{"formula": "HfZr3CN3", "sg": "R3m", "case": "S substituting for N (site 2 of 3), 1 in 12", "xc": "DFT (PBEsol)", "substitutional energy [eV]": 2.00}
{"formula": "MoW₃S₈", "sg": "Imm2, #44", "case": "rhenium replacing tungsten (site 1 of 2), 1/6 substitution", "xc": "PBE+D3(BJ)", "substitutional energy [eV]": 1.68}
{"formula": "YF3", "sg": "Pm-3m", "case": "In substituting for Y, 1 in 8", "xc": "DFT (PBEsol)", "substitutional energy [eV]": 6.50}
{"formula": "SrCuSb", "sg": "P6₃/mmc, #194", "case": "selenium replacing antimony, 1/8 substitution", "xc": "revPBE+D3(BJ)", "remark": "doubtful: it includes the strain energy of another functional's geometry", "substitutional energy [eV]": -0.21}
{"formula": "Sc₂InGaO₆", "sg": "Cm, #8", "case": "fluorine replacing oxygen (next to 1 Ga), 1/18 substitution", "xc": "SevenNet-l3i5 (machine-learned potential)", "substitutional energy [eV]": -0.37}
{"formula": "Sn₂Si₃C₄Ge", "sg": "Cm, #8", "case": "boron replacing carbon (site 3 of 4), 1/12 substitution", "xc": "DFT (PBEsol)", "substitutional energy [eV]": -0.75}
{"formula": "Ge3Si", "sg": "R3m", "case": "P substituting for Si, 1 in 7", "xc": "DFT (PBE)", "remark": "doubtful: it includes the strain energy of another functional's geometry", "substitutional energy [eV]": 0.39}
{"formula": "CoZn3O4", "sg": "Pm", "case": "B substituting for Zn (site 3 of 3), 1 in 12", "xc": "DFT (PBEsol)", "substitutional energy [eV]": -0.84}
{"formula": "Li₆CdZn", "sg": "R-3m, #166", "case": "gold replacing lithium (next to 1 Cd, 10 Li and 3 Zn), 1/24 substitution", "xc": "PET-OMat-S (machine-learned potential)", "substitutional energy [eV]": -1.24}
{"formula": "ZnGaPS", "sg": "R3m, #160", "case": "arsenic replacing sulfur, 1/7 substitution", "xc": "r2SCAN meta-GGA", "substitutional energy [eV]": 2.46}
{"formula": "RuCo₂NiSi₈", "sg": "P4/mmm, #123", "case": "gold replacing cobalt, 1/4 substitution", "xc": "PET-OMat-S (machine-learned potential)", "substitutional energy [eV]": 1.62}
{"formula": "TaNb₂C₃", "sg": "P-3m1, #164", "case": "titanium replacing niobium, 1/8 substitution", "xc": "r2SCAN meta-GGA", "substitutional energy [eV]": -0.91}
{"formula": "InGaAl₂N₄", "sg": "Cm, #8", "case": "magnesium replacing aluminum (site 2 of 4), 1/8 substitution", "xc": "r2SCAN meta-GGA", "substitutional energy [eV]": 3.07}
{"formula": "Ge₂SiC", "sg": "P-4m2, #115", "case": "aluminum replacing germanium, 1/16 substitution", "xc": "DFT-LDA", "remark": "doubtful: it includes the strain energy of another functional's geometry", "substitutional energy [eV]": -0.48}
{"formula": "CuPt-ordered In₂AsSb", "sg": "R3m, #160", "case": "tellurium replacing antimony, 1/7 substitution", "xc": "PET-MAD-S 1.6 (machine-learned potential)", "substitutional energy [eV]": -0.57}
{"formula": "TaW₃Si₈", "sg": "Fmmm, #69", "case": "aluminum replacing silicon (next to 5 Si and 5 W), 1/16 substitution", "xc": "PET-OMat-S (machine-learned potential)", "substitutional energy [eV]": 0.26}